Computed values

We ran a mean-field microkinetic model on RPBE//rev-vdW-DF2 (worse than guessing on published processes) on thermal ALD of Rh on Rh(211) using CpRh(C2H4)2 followed by N2H4 (doses: 10 Pa for 2 s then 100 Pa for 10 s, with 5 s purges) (remark: this model missed its lab check; every site acts as a step edge in the model; the precursor already loosens a ligand as it lands; the model has no sink for the precursor's carbon, so any that stays limits growth; no sign that the precursor is stable) and found that its high-temperature end of the ALD window for a scan from 50 to 400 °C is 400 °C. We ran a mean-field microkinetic model on RPBE//rev-vdW-DF2 (worse than guessing on published processes) on thermal ALD of Ir on Ir(211) using Ir(CH2CHCH2)(CO)3 and N2H4 (doses: 10 Pa for 2 s then 100 Pa for 10 s, with 5 s purges) (remark: this model missed its lab check; every site acts as a step edge in the model; the precursor already loosens a ligand as it lands; the model has no sink for the precursor's carbon, so any that stays limits growth; no sign that the precursor is stable; near this end, growth that counts as self-limited may still rise with the dose) and found that its high-temperature end of the ALD window for a scan from 50 to 400 °C is 400 °C. We ran a mean-field microkinetic model on r2SCAN+rVV10//rev-vdW-DF2 (worse than guessing on published processes) on thermal ALD of ruthenium on Ru(0001) with [RuCl2(CO)3]2 as the precursor and SiH4 as the co-reactant (doses: 10 Pa for 2 s then 100 Pa for 10 s, with 5 s purges) (remark: this model missed its lab check; the model has no sink for the precursor's carbon, so any that stays limits growth; no sign that the precursor is stable; some by-products' volatility is assumed; the window has gaps; near this end, the outcome rests on a by-product's vapour pressure, which is very unsure) and found that its high-temperature end of the ALD window for a scan from 50 to 400 °C is 400 °C. We ran a mean-field microkinetic model on rev-vdW-DF2 (worse than guessing on published processes) on thermal ALD of RhAl on Al/Rh-terminated RhAl(110) from RhCp(CO)2, then Al(N(CH3)2)3, then H2 (doses: 10 Pa for 2 s then 100 Pa for 10 s then 100 Pa for 10 s, with 5 s purges) (remark: this model missed its lab check; the model has no sink for the precursor's carbon, so any that stays limits growth; no sign that the precursor is stable; rests on which adsorbates are assumed to crowd each other; the precursor may go on decomposing, so the real window may end far lower; the film may be impure; near this end, the cycles swing, perhaps falsely, and their mean is taken) and found that its high-temperature end of the ALD window for a scan from 50 to 400 °C is 325 °C. When thermal ALD of Mo on Mo(110) using MoF6 and B2H6 (doses: 10 Pa for 2 s then 100 Pa for 10 s, with 5 s purges) is calculated with a mean-field microkinetic model on r2SCAN+rVV10//rev-vdW-DF2 (worse than guessing on published processes) (remark: this model missed its lab check; the window has gaps), the high-temperature end of the ALD window for a scan from 50 to 400 °C is 400 °C. We ran a mean-field microkinetic model on optB88-vdW//rev-vdW-DF2 (worse than guessing on published processes) on thermal ALD of Ni2Si on Ni-terminated δ-Ni2Si(100) (axes b < a < c) from NiCp2, then SiHCl3, then H2 (doses: 10 Pa for 2 s then 100 Pa for 10 s then 100 Pa for 10 s, with 5 s purges) (remark: this model missed its lab check; the model has no sink for the precursor's carbon, so any that stays limits growth; no sign that the precursor is stable; some by-products' volatility is assumed; a dose's limit may be the assumed depth at some temperatures) and found that its high-temperature end of the ALD window for a scan from 50 to 400 °C is 400 °C.